At the DFT-r2SCAN level, a defect pair of a cadmium dopant on a gallium site and a hydrogen interstitial in wurtzite gallium(III) nitride (P63mc, No. 186) (in its lowest form at each charge) (remark: not checked against measurements) shows a lowest eigenvalue of the elastic dipole tensor in charge state 0 (positive for lattice expansion) of 10.9 eV, a second-largest principal component of the elastic dipole tensor for charge state 0 (positive if the defect expands the lattice) of 15.1 eV and a largest eigenvalue of the defect force-dipole tensor at charge 0 (positive when the defect expands the lattice) of 15.1 eV. At the DD-r2SCAN level, Hf on Al's site next to Sc on Al's site in wurtzite AlN (P63mc) (in its lowest form at each charge) (remark: not checked against measurements) shows a lowest eigenvalue of the elastic dipole tensor in charge state 0 (positive for lattice expansion) of 19.9 eV, a second-largest principal component of the elastic dipole tensor for charge state 0 (positive if the defect expands the lattice) of 23.3 eV and a largest eigenvalue of the defect force-dipole tensor at charge 0 (positive when the defect expands the lattice) of 26.4 eV. At the DFT-HSE06 level, Os on In's site in zinc-blende InP (F-43m) (in its lowest form at each charge) shows a lowest eigenvalue of the elastic dipole tensor in charge state 0 (positive for lattice expansion) of -9.1 eV, a second-largest principal component of the elastic dipole tensor for charge state 0 (positive if the defect expands the lattice) of -8.8 eV and a largest eigenvalue of the defect force-dipole tensor at charge 0 (positive when the defect expands the lattice) of -3.7 eV. According to DFT-r2SCAN, a defect pair of a carbon dopant on an oxygen site and a tungsten dopant on a hafnium site in m-hafnium dioxide (in its lowest form at each charge) (remark: the supercell may bias an open shell's anisotropy; not checked against measurements) has a minimum eigenvalue of the elastic dipole tensor P(q = -2), electron chemical potential at the VBM (positive for a defect that expands the host) of 1.5 eV, a middle eigenvalue of the elastic dipole tensor, charge state -2, EF at the valence band maximum (positive for lattice expansion) of 3.5 eV and a maximum eigenvalue of the elastic dipole tensor Pij for q = -2 and EF = E_VBM (positive = expansive) of 13.2 eV. At the DFT-r2SCAN level, a gallium antisite on the arsenic site in zinc-blende gallium(III) arsenide (in its lowest form at each charge) (remark: the spin is unsure) shows a lowest eigenvalue of the elastic dipole tensor in charge state 0 (positive for lattice expansion) of -4.7 eV, a second-largest principal component of the elastic dipole tensor for charge state 0 (positive if the defect expands the lattice) of 6.1 eV and a largest eigenvalue of the defect force-dipole tensor at charge 0 (positive when the defect expands the lattice) of 6.1 eV. According to DFT-PBEsol, Zn on Ga's site next to a vacancy of Ga in zinc-blende GaP (F-43m) (in the lowest form on its migration path) (remark: the pair may not be bound; a rival form or path lies close; not checked against measurements) has a minimum eigenvalue of the elastic dipole tensor P(q = -4), electron chemical potential at the VBM (positive for a defect that expands the host) of -8.9 eV, a middle eigenvalue of the elastic dipole tensor, charge state -4, EF at the valence band maximum (positive for lattice expansion) of -8.5 eV and a maximum eigenvalue of the elastic dipole tensor Pij for q = -4 and EF = E_VBM (positive = expansive) of -8.3 eV. According to DFT-HSE06, a defect pair of a nitrogen dopant on a carbon site and a nitrogen interstitial in 4H-carborundum (P63mc, No. 186) (in its lowest form at each charge) (remark: not checked against measurements) has a lowest eigenvalue of the elastic dipole tensor in charge state 0 (positive for lattice expansion) of 3.5 eV, a second-largest principal component of the elastic dipole tensor for charge state 0 (positive if the defect expands the lattice) of 5.7 eV and a largest eigenvalue of the defect force-dipole tensor at charge 0 (positive when the defect expands the lattice) of 29.8 eV. At the DFT-HSE06 level, a defect pair of a sodium dopant on a copper site and a hydrogen interstitial in dicopper oxide (Cu2O) (Pn-3m, No. 224) (in its lowest form at each charge) (remark: the supercell may bias an open shell's anisotropy; not checked against measurements) shows a lowest eigenvalue of the elastic dipole tensor in charge state 0 (positive for lattice expansion) of 5.3 eV, a second-largest principal component of the elastic dipole tensor for charge state 0 (positive if the defect expands the lattice) of 6.7 eV and a largest eigenvalue of the defect force-dipole tensor at charge 0 (positive when the defect expands the lattice) of 8.8 eV. According to DFT-HSE06, Cu on Zn's site next to N on O's site in wurtzite ZnO (P63mc) (in its lowest form at each charge) (remark: not checked against measurements) has a minimum eigenvalue of the elastic dipole tensor P(q = -1), electron chemical potential at the VBM (positive for a defect that expands the host) of -0.4 eV, a middle eigenvalue of the elastic dipole tensor, charge state -1, EF at the valence band maximum (positive for lattice expansion) of 0.9 eV and a maximum eigenvalue of the elastic dipole tensor Pij for q = -1 and EF = E_VBM (positive = expansive) of 0.9 eV. At the DFT-r2SCAN level, Ga on Sn's site next to Ta on Sn's site in rutile SnO2 (P42/mnm) (in its lowest form at each charge) (remark: not checked against measurements) shows a lowest eigenvalue of the elastic dipole tensor in charge state 0 (positive for lattice expansion) of -12.3 eV, a second-largest principal component of the elastic dipole tensor for charge state 0 (positive if the defect expands the lattice) of -10.5 eV and a largest eigenvalue of the defect force-dipole tensor at charge 0 (positive when the defect expands the lattice) of -5.5 eV. At the HSEsol level, a defect pair of a fluorine dopant on an oxygen site and a beryllium monovacancy in wurtzite beryllia (in its lowest form at each charge) (remark: not checked against measurements) shows a minimum eigenvalue of the elastic dipole tensor P(q = -1), electron chemical potential at the VBM (positive for a defect that expands the host) of 0.1 eV, a middle eigenvalue of the elastic dipole tensor, charge state -1, EF at the valence band maximum (positive for lattice expansion) of 6.8 eV and a maximum eigenvalue of the elastic dipole tensor Pij for q = -1 and EF = E_VBM (positive = expansive) of 7.5 eV. According to DFT-r2SCAN, an iron interstitial in α-aluminium oxide (R-3c, No. 167) (in its lowest form at each charge) (remark: the supercell may bias an open shell's anisotropy; not checked against measurements) has a minimum eigenvalue of the elastic dipole tensor P(q = +1), electron chemical potential at the VBM (positive for a defect that expands the host) of 13.9 eV, a middle eigenvalue of the elastic dipole tensor, charge state +1, EF at the valence band maximum (positive for lattice expansion) of 13.9 eV and a maximum eigenvalue of the elastic dipole tensor Pij for q = +1 and EF = E_VBM (positive = expansive) of 28.4 eV. At the DFT-r2SCAN level, an antimony monovacancy in zinc-blende gallium(III) antimonide (F-43m, No. 216) (in its lowest form at each charge) (remark: not checked against measurements) shows a minimum eigenvalue of the elastic dipole tensor P(q = +1), electron chemical potential at the VBM (positive for a defect that expands the host) of -10.9 eV, a middle eigenvalue of the elastic dipole tensor, charge state +1, EF at the valence band maximum (positive for lattice expansion) of -1.1 eV and a maximum eigenvalue of the elastic dipole tensor Pij for q = +1 and EF = E_VBM (positive = expansive) of 0.1 eV. At the DFT-r2SCAN level, Al on Ge's site next to N on O's site in alpha-quartz GeO2 (P3121) (in its lowest form at each charge) (remark: the supercell may bias an open shell's anisotropy; not checked against measurements) shows a lowest eigenvalue of the elastic dipole tensor in charge state 0 (positive for lattice expansion) of 0.3 eV, a second-largest principal component of the elastic dipole tensor for charge state 0 (positive if the defect expands the lattice) of 1.5 eV and a largest eigenvalue of the defect force-dipole tensor at charge 0 (positive when the defect expands the lattice) of 4.1 eV. At the DFT-r2SCAN level, a defect pair of a chlorine dopant on an oxygen site and a niobium dopant on a zirconium site in baddeleyite (zirconium oxide) (in its lowest form at each charge) (remark: the supercell may bias an open shell's anisotropy; not checked against measurements) shows a lowest eigenvalue of the elastic dipole tensor in charge state 0 (positive for lattice expansion) of -2.7 eV, a second-largest principal component of the elastic dipole tensor for charge state 0 (positive if the defect expands the lattice) of 3.6 eV and a largest eigenvalue of the defect force-dipole tensor at charge 0 (positive when the defect expands the lattice) of 17.6 eV. According to DFT-HSE06, a defect pair of an aluminum dopant on a lanthanum site and a nitrogen dopant on an oxygen site in hexagonal lanthanum(III) oxide (in its lowest form at each charge) (remark: not checked against measurements) has a minimum eigenvalue of the elastic dipole tensor P(q = -1), electron chemical potential at the VBM (positive for a defect that expands the host) of -5.8 eV, a middle eigenvalue of the elastic dipole tensor, charge state -1, EF at the valence band maximum (positive for lattice expansion) of -5.4 eV and a maximum eigenvalue of the elastic dipole tensor Pij for q = -1 and EF = E_VBM (positive = expansive) of 2.7 eV.